First-principles data

* one H atom on free-standing monolayer h-BN with a Stone–Wales defect, at the top of the barrier to passing through, sides of the relaxed defect inequivalent, one called upper: r²SCAN+rVV10 (remark: the atom heals the defect) max. harmonic vib. freq. of the guest (frozen host) 2851 1/cm, guest harmonic frequency ω (mode 2 in descending order, sheet held rigid) 1703 1/cm, 3rd highest guest frequency from a partial Hessian with the sheet frozen, negative if imaginary -853 1/cm
* one H2O molecule on free-standing monolayer 1H-MoS2 with a hole of one ring (three Mo and three S columns), at the transition state for passing through: r²SCAN+rVV10 (remark: the gas bonds to the opening on its way, and may stay there; the molecule can also react with the sheet) harmonic wavenumber of guest mode 7 in descending order of frequency (sheet held fixed) 170 1/cm, magnitude of the imaginary frequency along the path for a fixed sheet 270 1/cm
* single H atom on free-standing single-layer 1H-WSe2 with a monovacancy in the upper Se plane, translocation transition state: r²SCAN+rVV10 (remark: the highest hop lies on one face, not in the crossing) max. harmonic vib. freq. of the guest (frozen host) 2214 1/cm, guest harmonic frequency ω (mode 2 in descending order, sheet held rigid) 351 1/cm
* single N atom on suspended graphene containing a Stone–Wales defect, at its landing site: r²SCAN+rVV10 max. harmonic vib. freq. of the guest (frozen host) 953 1/cm, guest harmonic frequency ω (mode 2 in descending order, sheet held rigid) 761 1/cm, 3rd highest guest harmonic frequency in the rigid-membrane approximation 405 1/cm
* one F atom on free-standing graphene with a six-atom hole (one ring) whose 6 rim atoms are replaced by N, at the transition state for passing through: r²SCAN+rVV10 max. harmonic vib. freq. of the guest (frozen host) 177 1/cm
* one Si atom on free-standing monolayer h-BN with a four-atom hole (one N and its three neighbours) whose 6 rim atoms each carry one H, at its landing site: r²SCAN+rVV10 max. harmonic vib. freq. of the guest (frozen host) 224 1/cm, guest harmonic frequency ω (mode 2 in descending order, sheet held rigid) 117 1/cm
* atomic fluorine (one atom) on a free-standing pristine two-layer sheet of hexagonal SiO2, at its landing site: r²SCAN+rVV10 max. harmonic vib. freq. of the guest (frozen host) 726 1/cm, guest harmonic frequency ω (mode 2 in descending order, sheet held rigid) 236 1/cm, 3rd highest guest harmonic frequency in the rigid-membrane approximation 227 1/cm